monoclinic zirconia, complex formed by a tantalum-for-zirconium substitution and an yttrium-for-zirconium substitution, charge -1, spin 1/2, about C1 symmetry, nucleus: Zr with 7 O at 2.07 to 2.26 Å, 3.46 Å from the atom with the most spin | DFT-HSE06 (remark: hardly checked against measurements for such a metal; the isotropic part lacks core polarization) | ⁹¹Zr dipolar hyperfine term T (A∥ = a_iso + 2T): -0.51 MHz
HZO (space group #7), complex formed by a lanthanum-for-hafnium substitution and a scandium-for-hafnium substitution, polar orthorhombic phase, Hf and Zr in alternate (001) planes, charge -1, spin 1/2, about C1 symmetry, nucleus: Zr with 7 O at 2.02 to 2.29 Å, 2.09 Å from the atom with the most spin | DFT-HSE06 (remark: this charge is never the stable one; the isotropic part lacks core polarization) | ⁹¹Zr dipolar hyperfine term T (A∥ = a_iso + 2T): 0.71 MHz